First-principles data

* gaseous Sb(NEtMe)2(OH), name: bis(ethylmethylamido)(hydroxo)antimony: ωB97M-V//ωB97X-D3(BJ) (remark: the ion is at best metastable) Sb(5p) character of the attached electron's orbital at the anion's equilibrium geometry 68 %, N(2p) character of the attached electron's orbital at the anion's equilibrium geometry 17 %, O(2p) character of the attached electron's orbital at the anion's equilibrium geometry 8 %, excess-electron orbital RMS radius (optimised anion) 2.2 angstrom
* amorphous SiO2 with 4.1 OH/nm², band of the antisymmetric Hf-O stretch of O bonded to C and Hf (mixed with the O-C stretch of CH3 bonded to O; one mode per cell) at the reacting site before the step O-H* + O-Hf(OMe)3* → (O)2Hf(OMe)2* + MeOH (earlier: Hf(OMe)4 monomer binds at O-H and loses OMe as MeOH), cell covering 1.5 square nanometres: PBEsol (remark: such values missed their lab check in r2SCAN+rVV10; one small patch, and a learned potential made the glass; less sure, as it couples to atoms that were held) vibrational frequency in the harmonic approximation 494 cm-1